B2Eu3O6 (C2/c) | DFT (r2SCAN) | E_form -3.04 eV atom⁻¹
Ag8Cd3Ge4Se4TaTe12 (Cm), (20-1) slab | r2SCAN+rVV10 | surface energy σ 0.34 J/m²
wurtzite zinc(II) oxide (P63mc) | an optimally tuned hybrid with spin-orbit coupling | calculated Eg 3.22 eV; vs measured: band gap = 3.37 eV (wurtzite, bulk)
chalcopyrite BeP2Si | DFT (r2SCAN) | formation energy E_f of the most favorable swap defect between two different elements 1.12 eV
strontium magnesium nitride Sr2MgN2 (I4/mmm) | DFT (r2SCAN) | magnetic moment 0.00 μ_B/atom
LaMg3Ag2 (P6/mmm) | r2SCAN+rVV10 | degree of elongation of the equilibrium particle shape 1.02 | particle flatness (Wulff model) 1 | area fraction of the dominant facet family in the Wulff shape 25 % | weighted surface energy γ̄ (Wulff shape) 1.074 J/m² | formation energy at a particle size of 5 nm -0.023 eV atom⁻¹ | ECS sphericity 0.97
cadmium zinc selenide Cd2ZnSe3 (Imm2), (100) slab | DFT (r2SCAN) | surface energy σ 0.37 J/m²
SrAu5In (I-4m2) | r2SCAN+rVV10 | magnetic moment 0.00 μ_B/atom